{"formula": "Cr2 O22 P4 Sn3", "sg": "P-1, No. 2", "xc": "r²SCAN+rVV10", "bulk modulus B [GPa]": 42}
{"formula": "Al4 Ba6 Lu2 O15", "sg": "P2/c, No. 13", "xc": "HSE06", "theoretical direct band gap [eV]": 5.47, "theoretical band gap with SOC [eV]": 5.46}
{"formula": "CsPd2Rh2O8", "sg": "C2/m", "case": "(001) surface", "xc": "r2SCAN", "surface energy per unit area [J/m²]": 0.79}
{"formula": "Pt2BrCl3", "sg": "Cmc21", "case": "(010) surface", "xc": "r2SCAN", "ionisation energy [eV]": 6.14}
{"formula": "Al1 F4 H2 Na1 Sr1", "sg": "P321, No. 150", "xc": "r²SCAN+rVV10", "formation energy [eV per atom]": -2.68}
{"formula": "Mo13N24", "sg": "P-6m2", "case": "(0001) surface", "xc": "r2SCAN", "vacuum work function [eV]": 7.05}
{"formula": "Ac2 Ag1 O2 P1", "sg": "R3m, No. 160", "xc": "r2SCAN", "shear modulus [GPa]": 40, "modulus of elasticity [GPa]": 104}
{"formula": "Ge1 S1", "sg": "Pm, No. 6", "case": "hydrogen in an interstitial position", "xc": "r²SCAN+rVV10, against HSE06's band edges", "E_C − E_D [eV]": 0.46, "acceptor level above the VBM [eV]": 0.66, "energy separation between the deepest defect level and the nearest band edge [eV]": 0.46, "formation energy of interstitial H⁺ with the Fermi level at the valence band maximum [eV]": 0.76}
{"formula": "(001) Cu2 O4 V1 surface", "sg": "I4₁/amd, No. 141", "xc": "r2SCAN", "vacuum work function [eV]": 5.78}
{"formula": "La16 Lu1 Si18 Zn18 Zr1", "sg": "P-6, No. 174", "xc": "a learned potential, on a structure that the potential relaxed and DFT didn't", "volume of the MLFF-optimized structure without DFT optimization [Å³/atom]": 21.60, "formation energy from a machine-learning potential on its own relaxed structure without DFT relaxation [eV per atom]": -0.645, "energy relative to competing phases from a machine-learning potential, on a geometry optimized with the potential but not with DFT [meV atom⁻¹]": 30}
{"formula": "Ga1 La1 Ni1", "sg": "Pnma, No. 62", "xc": "PBEsol", "shear modulus [GPa]": 31, "modulus of elasticity [GPa]": 82}
{"formula": "Si1 Ti3", "sg": "P6₃/mmc, No. 194", "xc": "r2SCAN", "magnetic moment [Bohr magnetons per atom]": 0.00}